Calculations on monoclinic K2SnCd2Te4 (C2/m) with PET-OMat-S (machine-learned potential) yield a formation energy of -0.64 eV/atom. Calculations on monoclinic YAgSe2 (C2/m) with PBEsol yield a formation energy of -1.21 eV/atom. With r2SCAN, we obtain for monoclinic Cs2KInI4 (P2/m) a formation energy of -1.55 eV/atom. Calculations on hexagonal LiLa2C3O9F (P-6m2) with PBEsol yield a formation energy of -2.44 eV/atom. Calculations on orthorhombic In4SnPb3 (C222) with r2SCAN yield a formation energy of 0.04 eV/atom. With MACE-MPA-0 (machine-learned potential), we obtain for orthorhombic CuInSiO4 (Imma) a formation energy of -1.79 eV/atom. Calculations on Nb2Se5 (C2/c) with PBEsol yield a formation energy of -0.53 eV/atom. With LDA, we obtain for cubic YRhTe (F-43m) a formation energy of -1.18 eV/atom. With r²SCAN+SOC, we obtain for HfZr2Cu (P4/mmm) a formation energy of -0.09 eV/atom. Calculations on trigonal RbInW2O8 (P-3m1) with optB88-vdW (remark: doubtful: it includes the strain energy of another functional's geometry) yield a formation energy of -2.26 eV/atom. Calculations on cubic Ra2ZnSeO6 (Fm-3m) with r2SCAN yield a formation energy of -1.80 eV/atom. Calculations on monoclinic SrPbCdO2Br2 (Cm) with SevenNet-l3i5 (machine-learned potential) yield a formation energy of -1.62 eV/atom. With r2SCAN, we obtain for tetragonal K2GaH5 (P4/mmm) a formation energy of -0.18 eV/atom. Calculations on monoclinic InCl2Br (C2/m) with r2SCAN (remark: doubtful: it includes the strain energy of another functional's geometry) yield a formation energy of -1.32 eV/atom. Calculations on trigonal ZrW2SSe5 (P3m1) with r²SCAN+rVV10 yield a formation energy of -0.74 eV/atom. With BLYP, we obtain for monoclinic In3AlP3Bi (Cm) (remark: doubtful: it includes the strain energy of another functional's geometry) a formation energy of -0.24 eV/atom. Calculations on rhombohedral In3GaAlSb5 (R3m) with OFR2 (remark: doubtful: it includes the strain energy of another functional's geometry) yield a formation energy of -0.17 eV/atom. Calculations on trigonal Ta4Mo5 (P-3m1) with PBEsol yield a formation energy of -0.19 eV/atom. Calculations on orthorhombic HfZrV2Sn2 (Cmcm) with SevenNet-0 (machine-learned potential) (remark: doubtful: it relaxed to a cell whose proportions differ from the given one's by over 8%) yield a formation energy of -0.27 eV/atom. With LAK, we obtain for rhombohedral HfZrSbP (R3m) a formation energy of -1.02 eV/atom. Calculations on monoclinic IrSnSe4 (C2/m) with optB86b-vdW (remark: doubtful: it includes the strain energy of another functional's geometry) yield a formation energy of -0.31 eV/atom. Calculations on orthorhombic Mn2CoB2 (Cmmm) with vdW-DF-cx (remark: doubtful: it includes the strain energy of another functional's geometry) yield a formation energy of -0.36 eV/atom. Calculations on monoclinic Mg3HfTi2N6 (C2/m) with PET-OMat-S (machine-learned potential) yield a formation energy of -1.41 eV/atom. With r2SCAN, we obtain for triclinic YScHf2Ag2 (P-1) a formation energy of -0.11 eV/atom.